{"compound": "hexagonal La2O3", "space_group": "P-3m1", "system": "vanadium (V, which isn't a vacancy) on La's site, charge +2", "method": "r2SCAN", "q_Bader(O) averaged over 4 atoms 1.7 Å from the defect center [e]": -1.14, "q_Bader(La) averaged over 2 atoms 3.4 Å from the defect center [e]": 2.09, "Bader atomic charge at a single La site (distance to defect centre: 3.5 Å) [e]": 2.09, "q_Bader(O) averaged over 3 atoms 3.6 Å from the defect center [e]": -1.40, "q_Bader(La) averaged over 5 atoms 4.0 Å from the defect center [e]": 2.11}
{"compound": "β-gallium oxide", "system": "Cl_O–Ca_Ga, q = 0, sites: Ga (6 O at 1.94–2.07 Å) and O (3 Ga at 1.84–1.94 Å)", "method": "r2SCAN", "q_Bader(O) averaged over 2 atoms 2.4 Å from the defect center [e]": -1.32, "q_Bader(O) averaged over 2 atoms 2.6 Å from the defect center [e]": -1.33, "Bader atomic charge at a single Ga site (distance to defect centre: 2.6 Å) [e]": 1.96, "Bader atomic charge at a single Ga site (distance to defect centre: 2.9 Å) [e]": 1.86, "Bader atomic charge at a single O site (distance to defect centre: 3.1 Å) [e]": -1.28, "q_Bader(O) averaged over 2 atoms 3.2 Å from the defect center [e]": -1.30}
{"compound": "amorphous Al2O3 with 7.2 OH groups/nm²", "system": "surface O atom (bonded to 3 Al; accepting an H bond from N; 2.5 Å below the adsorbate-free surface's top heavy atom) beside reacted ZrCp(NMe2)3 (turned into C11H24N3Zr (with H from the slab, on O)), at a coverage of 0.45/nm²", "method": "r2SCAN on r2SCAN+rVV10 geometries", "remark": "one small patch, and a learned potential made the glass; the surface is metastable, as it has a lower form; other products may be lower", "O Bader charge (ground state) [e]": -1.62, "Bader atomic charge q(O) in the core-hole final state, hole charge counted [e]": -0.92}